Computed values

Q: What does HSE give for CdMoIr$_2$ [P4/mmm]?
A: The theoretical energy gap is 0.0 eV.

Task: estimate the r²SCAN result for Ti$_3$MoCo$_2$Si$_3$ [Amm2] (-2% biaxial strain in the (001) plane).
Answer: theoretical energy gap 0.0 eV

Task: estimate the r2SCAN+D3(BJ) result for HSbTe$_2$ [C2/m].
Answer: theoretical energy gap 0.3 eV

Task: estimate the HSEsol+SOC result for Co$_3$GaC [Pm$\bar{3}$m].
Answer: theoretical energy gap 0.0 eV

Q: What does SCAN+rVV10 give for CuFeBi [P4/nmm]?
A: The theoretical energy gap is 0.0 eV.

Q: What does HSE give for AgAlHBr$_3$ [P1]?
A: The theoretical energy gap is 5.2 eV.

Task: estimate the HSE result for ZnSnS$_3$ [R$\bar{3}$].
Answer: theoretical energy gap 2.3 eV

Q: What does DD-r2SCANH give for TeSeO$_4$ [Ima2] (-3% biaxial strain in the (100) plane)?
A: The theoretical energy gap is 4.5 eV.

Task: estimate the mBEEF result for Co$_2$Al$_2$Si [P$\bar{3}$m1].
Answer: theoretical energy gap 0.0 eV

Task: estimate the optB88-vdW result for Ni2Cu4Al9 [P-3m1] (at 20 GPa).
Answer: theoretical energy gap 0.0 eV

Task: estimate the HSE result for Rb$_2$SiAsP [Ima2].
Answer: theoretical energy gap 1.8 eV

Task: estimate the r²SCAN result for Ag2AlF5 [Immm].
Answer: theoretical energy gap 2.0 eV

Q: What does HSE give for AuVF$_6$ [R$\bar{3}$] (on the lattice of AgVF6)?
A: The theoretical energy gap is 1.4 eV.

Task: estimate the GGA-PBEsol result for Ti$_5$VSn$_2$O$_2$ [Amm2] (at 9 GPa).
Answer: theoretical energy gap 0.0 eV

Task: estimate the r2SCAN0 result for Cu$_2$HgTiS$_4$ [I$\bar{4}$2m].
Answer: theoretical energy gap 2.1 eV

Task: estimate the HSE result for In$_2$Cu [P$\bar{3}$m1].
Answer: theoretical energy gap 0.0 eV